Calculated properties

Q: What does r²SCAN give for an added argon atom in amorphous Ta36Si14N50 (mean over cells, most stable site half filled in equilibrium with ideal Ar gas) (remark: not checked against measurements; the glass itself settled at a site, which makes this unsure; a most stable site has a host atom moved to another place, and a lower one may have been missed; a learned potential made the glass)?
A: The log10 of the gas pressure in bar at 25 °C is 53.5, the log10 of the gas pressure in bar at 100 °C is 44.1 and the log10 of the gas pressure in bar at 400 °C is 27.4.

Q: What does r²SCAN give for an added sulfur atom in amorphous Ta4N5 (mean over configurations, site fraction ½ on the most stable site, ideal triplet S2 gas reservoir) (remark: not checked against measurements; a most stable site has a host atom moved to another place, and a lower one may have been missed; a site's energy may be too low, if the glass itself settled; a learned potential made the glass)?
A: The log10 of the gas pressure in bar at 25 °C is -55.3, the log10 of the gas pressure in bar at 100 °C is -42.1 and the log10 of the gas pressure in bar at 400 °C is -19.0.

Task: estimate the PBEsol on rescaled r²SCAN geometries result for an added chlorine atom in amorphous Ru70Ta30 (average over simulation cells, lowest-energy site half occupied, in equilibrium with Cl2 treated as an ideal gas) (remark: not checked against measurements; a most stable site has a host atom moved to another place, and a lower one may have been missed; a learned potential made the glass).
Answer: log10 of the gas pressure in bar at 25 °C 34.0, log10 of the gas pressure in bar at 100 °C 29.1 and log10 of the gas pressure in bar at 400 °C 20.2

Task: estimate the r²SCAN result for an extra O atom in amorphous Ti42Si8N50 (mean over cells, most stable site half filled in equilibrium with ideal triplet O2 gas) (remark: not checked against measurements; the glass itself settled at a site, which makes this unsure; a most stable site has a host atom moved to another place, and a lower one may have been missed; a learned potential made the glass).
Answer: log10 of the gas pressure in bar at 25 °C -163.3, log10 of the gas pressure in bar at 100 °C -128.6 and log10 of the gas pressure in bar at 400 °C -67.1

Task: estimate the PBEsol on rescaled r²SCAN geometries result for an added argon atom in amorphous Ru50Ta50 (mean over cells, most stable site half filled in equilibrium with ideal Ar gas) (remark: not checked against measurements; a site's energy may be too low, if the glass itself settled; a most stable site has a host atom moved to another place, and a lower one may have been missed; a learned potential made the glass).
Answer: log10 of the gas pressure in bar at 25 °C 108.7, log10 of the gas pressure in bar at 100 °C 88.2 and log10 of the gas pressure in bar at 400 °C 51.8